Simulation summary

According to PBEsol, PbCd3S2Se2 (Cm, monoclinic) (+2% biaxial strain in the (100) plane) has an average volume per atom of 28.9 Å3/atom.
At the r²SCAN level, zinc-blende InP (F-43m, cubic) shows a calculated min. direct gap of 1.019 eV. Experiment gives it a band gap of 1.3 eV (sphalerite).